Q: What does r²SCAN give for PtAgF<sub>6</sub> (P-31c, No. 163)?
A: The volume is 13.5 Å³ per atom.

Q: What does r²SCAN give for spinel ZnGa2O4 (Fd-3m)?
A: The volume is 10.4 Å³ per atom.

Q: What does GGA-PBEsol give for GaAl<sub>5</sub>As<sub>6</sub> (Pmm2, No. 25) (ε<sub>biax</sub> = -1.2% in the (001) plane)?
A: The lowest optical phonon at the zone centre (negative if imaginary) is 57.78 cm⁻¹, the mean electronic relative permittivity is 10.11 and the long-wavelength refractive index (mean over directions) is 3.180.

Task: estimate the r²SCAN result for TaAu (P4/mmm, No. 123).
Answer: lattice constant a 2.885 Å, lattice constant c 4.157 Å, density 18.13 g/cm³ and mean distance to the nearest neighbour 2.885 Å